crystal & case & theory & remark & migration barrier in the easiest direction minus the bulk's [eV] & migration barrier in the easiest direction minus the bulk's, plus the segregation energy [eV] \\
\hline
diffusion of the Al self-interstitial along the coincidence interface of RuAl(110) with O-terminated α-quartz SiO2(0001) & domain-matched at 10:6 surface unit cells, 0° twist, SiO2 carrying strains of 1.1% and -1% & RPBE & the same calculation in r2SCAN missed its lab check; an idealized interface; not relaxed in its magnetic state; the defect's lowest form includes an antisite, and might come apart; a path might leave an antisite behind; the interface was relaxed in a higher electronic state & 1.33 & -3.69 \\
diffusion of the Al self-interstitial along the coincidence interface of NiAl(110) with Ta-terminated WC-type TaN(0001) & domain-matched at 13:20 surface unit cells, 16.1° twist, TaN carrying strains of 1.5% and -0.6% & GGA-PBEsol & the same calculation in r2SCAN missed its lab check; an idealized interface; a path might leave an antisite behind; the defect's lowest form includes an antisite, and might come apart & 1.36 & -2.13 \\
F_i migration along the (011) twin boundary of MnP-structure NiSi & - & GGA-PBEsol & not checked against measurements; some host atoms leave their sites in the lowest form; a path might leave an antisite behind & 0.23 & -0.40 \\